Simulation summary

1. Fe [Im3̄m, No. 229], brittle cleavage on a (110) plane containing an interstitial hydrogen layer, 1 H per 4 primitive in-plane unit cells (planar density 4.55 × 10¹⁴ cm⁻²), electrically neutral cell, fracture plane between layers initially 1.97 Å apart: RPBE on rescaled PBEsol geometries (remark: not checked against measurements) W_sep(with H) − W_sep(pure) per H atom for rigid cleavage -0.65 eV, ideal cleavage strength (rigid separation, estimated at the opening where the PBEsol stress peaks) 29.9 GPa, relative change in peak traction with respect to the pure crystal, estimated at the PBEsol peak opening -1.0 %